Computed values

LAK gives Zr3P2S3 (space group P-62m) (-1% uniaxial strain along [0001]) a mean density of states in a window of roughly ±0.2 eV centred on EF of 0.142 states/eV per atom.

DFT-PBE predicts that ordered Mg0.25Zn0.75O (space group Pmm2) (under uniaxial strain of +1.6% in the [100] direction) has an electron effective mass of 0.20 m_e.

DFT (LDA) predicts that Sr2ZnN2 (space group I4/mmm) (-2% (100) biaxial strain) (remark: doubtful) has a directionally averaged hole effective mass (harmonic mean) of 0.696 m_e.

MEAM (force field) gives NiFe (space group Pm-3m) (remark: without LO-TO splitting) a highest optical phonon frequency at Γ of 253 cm-1.

DFT-PBEsol predicts that PtNi3Si4 (space group Pm) (+1% (001) biaxial strain) has a maximum first-shell bond length around nickel of 2.756 angstrom and an εzz (z normal to the (001) plane) of -0.987 %.

PET-OMat-S (machine-learned potential) gives AuAg2In (space group P3m1) (remark: without LO-TO splitting) a highest optical phonon frequency at Γ of 153 cm-1.

GW (G₀W₀@PBE) gives ordered Sc0.5In0.5N (space group R-3m) a calculated Eg^dir of 3.028 eV.

DFT-PBE gives rhombohedral CsGeCl3 (space group R3m) (under uniaxial strain of +0.75% in the [1-100] direction) a lowest Γ-point phonon frequency excluding acoustic modes (imaginary reported as negative) of 25.46 cm-1.

SevenNet-0 (machine-learned potential) gives ordered Ge0.5Si2.5N4 (space group Pm) a heat of formation of -0.97 eV/atom.

r²SCAN+rVV10 gives TiSnS4 (space group P-3m1) (on the lattice of HfSnS4) a directionally averaged hole effective mass (harmonic mean) of 0.893 m_e.

SCAN predicts that hexagonal BN (-2.4% [1-100] uniaxial strain, lateral dimensions fixed) has an electron effective mass of 0.54 m_e.

DFT-PBEsol predicts that MoPdGe (space group P4/nmm) has a mean density of states in a window of roughly ±0.2 eV centred on EF of 0.606 states/eV per atom.

DFT-PBE predicts that ordered Sn0.5Si0.5O2 (space group P2) has a directionally averaged hole effective mass (harmonic mean) of 3.007 m_e.

DFT-PBE predicts that BaCaZr2O6 (space group Amm2) has an electron effective mass of 0.77 m_e.

DFT-PBE predicts that ordered Si0.25Ge0.75 (space group P-4m2) (+2.4% (001) biaxial strain) has a strain energy per atom of 9.883 meV/atom and a direction-averaged in-plane stress σip (positive for tension) of 2.716 GPa.

revPBE predicts that TiPdSi2 (space group P2_1/m) has a mean density of states in a window of roughly ±0.2 eV centred on EF of 0.345 states/eV per atom.